First-principles data

Formula; Symmetry; Case; Theory; Remark; Result
Nb3Ru; No. 63; -; WC; -; electronic density of states near the Fermi level (within about 0.2 eV) 0.623 states/eV per atom
RbAgHgTe2; I-4m2; -; PBEsol; -; formation energy -0.4 eV atom⁻¹
La3YLu2O9; No. 156; uniaxial [0001] strain of +1.5%; HSE06; -; V/N 15 Å³/atom
SrPdFeBi2; No. 22; -; PET-OMat-S (machine-learned potential); -; V/N 27 Å³/atom
Ti4RuAlC2; No. 187; cell parameters taken from Zr4RuAlC2; r2SCAN; -; "average distance from each atom to its closest neighbor 2.420 angstrom; average distance from the Ti site to its 3 nearest neighbors 2.233 angstrom"
SrPd4O8; No. 166; -; r2SCAN; -; V/N 15 Å³/atom
CaGeP2O8; No. 15; -; r2SCAN-L; -; computed direct gap E_g,dir 4.788 eV
Ta5Sb; No. 189; -; SevenNet-l3i5 (machine-learned potential); -; V/N 19 Å³/atom
WSn2PtTe8; No. 156; -; HSE06; doubtful: it includes the strain energy of another functional's geometry; formation energy -0.1 eV atom⁻¹
TaVW6; No. 65; -; r2SCAN; -; formation energy -0.1 eV atom⁻¹
C3S8; No. 2; pressurized to 1 GPa; rVV10; -; minimum optical phonon frequency ω_min at the Γ point (imaginary modes negative) 43.28 1/cm
Ca2FeRu3Si2P2; No. 8; -; r2SCAN; -; V/N 16 Å³/atom
Sc2FeSn4Ge2; No. 139; -; PBEsol; -; V/N 21 Å³/atom
Pd3AuIn5Sn3; No. 8; -; PBEsol; -; formation energy -0.4 eV atom⁻¹
CuInSn; No. 166; -; PBEsol; -; electronic density of states near the Fermi level (within about 0.2 eV) 0.379 states/eV per atom
RbTlCu2F6; No. 97; pressurized to 4 GPa; PBEsol+DMFT; -; "largest local d moment surviving at long times in the paramagnet 0.957 μ_B; maximum equal-time d-shell moment 0.979 μ_B"
ScInSi2O7; No. 74; biaxial ε_∥ = -3%, (001) plane; r2SCAN; -; V/N 9 Å³/atom
Sr4CuAuAs2; No. 123; ordered P4/mmm structure with 67% unlike-atom pairs; r2SCAN; -; V/N 27 Å³/atom
Au2Ag6Bi; No. 71; pressurized to 3 GPa; r2SCAN; doubtful: the k-mesh, or the interpolation on it, may be too coarse; electronic density of states near the Fermi level (within about 0.2 eV) 0.237 states/eV per atom
TiMo2Si3C6; No. 156; -; HSE06; doubtful: it includes the strain energy of another functional's geometry; formation energy 0.0 eV atom⁻¹
RuCo2AlC; No. 123; -; MACE-MPA-0 (machine-learned potential); -; formation energy -0.2 eV atom⁻¹
HfFe4Co; No. 216; -; PET-OMat-S (machine-learned potential); -; formation energy -0.1 eV atom⁻¹
PbTi4O9; C2; on the lattice of PbGe4O9; r2SCAN; -; "average distance from each atom to its closest neighbor 1.857 angstrom; mean distance between the Ti site and its first-shell neighbors 1.855 angstrom"
Fe5Ni6Al; No. 71; uniaxial [001] strain of +0.75%; PBEsol; -; "a-axis lattice constant 3.519 angstrom; lattice parameter b 7.015 angstrom; c lattice constant 10.61 angstrom; density 8.346 g/cm^3; average distance from each atom to its closest neighbor 2.449 angstrom; d_min(Ni–first shell) 2.428 angstrom"